Computed values

* the reaction RuOF* → RuF* + O* on Ru(0001) precovered with 5.9 N per nm², 1.02 nm² cell: optB88-vdW//rev-vdW-DF2 (remark: the same calculation in rev-vdW-DF2 missed its lab check on clean surfaces' barriers) activation barrier relative to the adsorbed reactant 0.17 eV, reverse reaction barrier with respect to separately adsorbed products 0.61 eV, TS energy shift, covered minus clean surface, gas-referenced 0.94 eV
* SiH₃N(CH₃)₂* -> SiH₂N(CH₃)₂* + H* on IrSi(011) with Si termination, in the b < a < c setting: RPBE//rev-vdW-DF2 (remark: a pose with a barely broken bond is lower; it probably has a faster way to split; the saddle is mainly another motion than the bond's breaking) activation barrier relative to the adsorbed reactant 0.13 eV
* AlHF₂* → AlHF* + F* on Al/Ni-terminated NiAl(110): optB88-vdW//rev-vdW-DF2 (remark: the same calculation in rev-vdW-DF2 missed its lab check) activation barrier relative to the adsorbed reactant 0.90 eV, TS energy vs. gas-phase reactant -0.95 eV
* reaction Ir(Me-amd)* → Ir(CH3NC(CH3)NCH2)* + H* on Ir(111), Me-amd: N,N'-dimethylacetamidinate: r2SCAN+rVV10//rev-vdW-DF2 (remark: the same calculation in rev-vdW-DF2 missed its lab check) activation barrier relative to the adsorbed reactant 0.73 eV
* CH₃N(CH₂)CH₂CH(CH₃)O_ad → CH₃CH(O)CH₂N(CH₂)CH₂_ad + H_ad on δ-Ni₂Si (100) (Ni-terminated, axes b < a < c): rev-vdW-DF2 (remark: this method missed its lab check) activation barrier relative to the adsorbed reactant 0.70 eV
* reaction Ti(NH2)CpCl3* → TiCp(NH)Cl3* + H* on N/Ti-terminated TiN(100): r2SCAN+rVV10//rev-vdW-DF2 (remark: the same calculation in rev-vdW-DF2 missed its lab check) activation barrier relative to the adsorbed reactant 1.56 eV
* AlBrCl* → AlCl* + Br* on Al/Sc-terminated Al₃Sc(111): r2SCAN+rVV10//rev-vdW-DF2 (remark: the same calculation in rev-vdW-DF2 missed its lab check) activation barrier relative to the adsorbed reactant 0.13 eV
* surface reaction COH_ads → CO_ads + H_ads on single-crystal Mo(111): optB88-vdW//rev-vdW-DF2 (remark: the same calculation in rev-vdW-DF2 missed its lab check) activation barrier relative to the adsorbed reactant 0.41 eV
* SiHOCH₃(ads) → SiOCH₃(ads) + H(ads) on Si-terminated TaSi₂(10-12): RPBE//rev-vdW-DF2 (remark: the surface itself rearranges) activation barrier relative to the adsorbed reactant 0.04 eV
* the reaction AlH(CH3)2Br* → Al(CH3)2Br* + H* on Al-terminated Al3Ta(110): r2SCAN+rVV10//rev-vdW-DF2 (remark: the same calculation in rev-vdW-DF2 missed its lab check) activation barrier relative to the adsorbed reactant 0.23 eV
* Al(N(CH₃)₂)(C₂H₅)* → Al(N(CH₃)₂)* + C₂H₅* on the Al-terminated Al₃Ti(110) surface: optB88-vdW//rev-vdW-DF2 (remark: the same calculation in rev-vdW-DF2 missed its lab check; the top lies below the separated reactants or products) activation barrier relative to the adsorbed reactant 0.90 eV
* surface reaction CH₃C(N)NC(CH₂)CH₂O_ads → CH₃C(N)NC(CH₂)CHO_ads + H_ads on single-crystal Cu(111): optB88-vdW//rev-vdW-DF2 (remark: the same calculation in rev-vdW-DF2 missed its lab check) activation barrier relative to the adsorbed reactant 0.97 eV